Simulation summary

r2SCAN+rVV10 gives amorphous Si77Mg23 oxynitride with 32% N (remark: a learned potential made the glass; this method failed its lab check; its conductivities tend to be low) a κAF(300 K) of 1.09 W/mK and an α(300 K) of 0.524 mm²/s.
r2SCAN+rVV10 gives a-SnO2-In2O3-GeO2-Al2O3 (molar ratio 54.8:14.3:26.2:4.8) (remark: a learned potential made the glass; this method failed its lab check; its conductivities tend to be low) a κAF(300 K) of 0.733 W/mK and an α(300 K) of 0.306 mm²/s.
r2SCAN+rVV10 predicts that a-Al2O3-ZrO2 (molar ratio 63.9:36.1) (remark: a learned potential made the glass; this method failed its lab check; its conductivities tend to be low) has a κAF(300 K) of 1.28 W/mK and an α(300 K) of 0.515 mm²/s.
r2SCAN+rVV10 gives amorphous Si39Zr31Ta30 oxide (remark: a learned potential made the glass; this method failed its lab check; its conductivities tend to be low) a κAF(300 K) of 0.697 W/mK and an α(300 K) of 0.342 mm²/s.
r2SCAN+rVV10 gives amorphous Sn50Ge30Zn20 oxide (remark: a learned potential made the glass; this method failed its lab check; its conductivities tend to be low) a κAF(300 K) of 0.753 W/mK and an α(300 K) of 0.306 mm²/s.
r2SCAN+rVV10 gives a-Al2O3-ZrO2-TiO2 (molar ratio 38.9:54.2:6.9) (remark: a learned potential made the glass; this method failed its lab check; its conductivities tend to be low) a κAF(300 K) of 1.13 W/mK and an α(300 K) of 0.455 mm²/s.
r2SCAN+rVV10 gives amorphous Zr56Ti44 oxide (remark: a learned potential made the glass; this method failed its lab check; its conductivities tend to be low) a κAF(300 K) of 1.09 W/mK and an α(300 K) of 0.422 mm²/s.
r2SCAN+rVV10 predicts that a-Si0.88H0.12 (mass density 2.281 g cm⁻³) (remark: a learned potential made the glass; this method failed its lab check; its conductivities tend to be low) has a κAF(300 K) of 0.689 W/mK and an α(300 K) of 0.400 mm²/s.
r2SCAN+rVV10 gives a-Ge35S35As30 (remark: a learned potential made the glass; this method failed its lab check; its conductivities tend to be low) a κAF(300 K) of 0.226 W/mK and an α(300 K) of 0.146 mm²/s.
r2SCAN+rVV10 gives a-Sb55Se18Te16Ga11 (remark: a learned potential made the glass; this method failed its lab check; its conductivities tend to be low) a κAF(300 K) of 0.153 W/mK and an α(300 K) of 0.119 mm²/s.
r2SCAN+rVV10 predicts that a-Si0.51H0.49 (mass density 1.983 g cm⁻³) (remark: a learned potential made the glass; this method failed its lab check; its conductivities tend to be low) has a κAF(300 K) of 0.547 W/mK and an α(300 K) of 0.288 mm²/s.
r2SCAN+rVV10 gives a-Al18.18O63.64Zr18.18 (remark: a learned potential made the glass; this method failed its lab check; its conductivities tend to be low) a κAF(300 K) of 1.12 W/mK and an α(300 K) of 0.446 mm²/s.